| compound | space group | system | theory | result |
|---|---|---|---|---|
| Fe3PtZr8 | No. 21 | +3.6% [001]/[010] shear strain | HSE06 | density of states within about 0.4 eV of the Fermi level 0.621 states/eV per atom |
| MgTaPtAu | P4/mmm | - | r2SCAN | density of states within about 0.4 eV of the Fermi level 0.561 states/eV per atom |
| C4Nb2TaW | No. 166 | ordered R-3m structure with 40% unlike-atom pairs | HSE06 | density of states within about 0.4 eV of the Fermi level 0.314 states/eV per atom |
| Al6Co5Ni | No. 65 | - | SOGGA11 | density of states within about 0.4 eV of the Fermi level 0.575 states/eV per atom |
| Ag2GeP6Si2Sn | No. 1 | ordered P1 structure with 50% unlike-atom pairs | LDA | density of states within about 0.4 eV of the Fermi level 0.137 states/eV per atom |
| BCIr2 | No. 187 | - | EV93 | density of states within about 0.4 eV of the Fermi level 0.443 states/eV per atom |
| In2Ir | No. 70 | -2.25% uniaxial deformation along [100], cell otherwise fixed | r2SCAN | density of states within about 0.4 eV of the Fermi level 0.480 states/eV per atom; energy relative to the unstrained cell 6.366 meV/atom; uniaxial stress, positive in tension -4.628 GPa |
| Ag2Cu3PdSn6 | No. 156 | - | SCAN+rVV10 | density of states within about 0.4 eV of the Fermi level 0.346 states/eV per atom |
| As3Cu4La4P | No. 44 | - | r2SCAN | density of states within about 0.4 eV of the Fermi level 0.584 states/eV per atom |
| MoNb11 | No. 71 | lattice parameters set to V11Mo values | r2SCAN | density of states within about 0.4 eV of the Fermi level 0.853 states/eV per atom |
| Al4Co4NbTaTi2 | No. 8 | -3% equibiaxial strain in (001) | optB88-vdW | density of states within about 0.4 eV of the Fermi level 0.615 states/eV per atom |
| CuNbRh2Ti | No. 40 | lattice parameters set to TiNbCo2Cu values | HISS | density of states within about 0.4 eV of the Fermi level 0.476 states/eV per atom |